Simulation summary

DFT-HSE06 gives Cs₂KRuF₆ (Fm-3m, no. 225) a largest unsigned sphere-projected magnetic moment among ruthenium sites of 0.66 μB.
DFT-HSE06 gives MgNi₂O₄ (Pnma, no. 62) a largest unsigned sphere-projected magnetic moment among nickel sites of 1.23 μB and a largest unsigned sphere-projected magnetic moment among oxygen sites of 0.16 μB.